{"formula": "C4 Si3 Ti1", "sg": "P-4m2, tetragonal", "case": "at a pressure of 16 GPa", "xc": "AK13", "computed energy band gap [eV]": 1.64}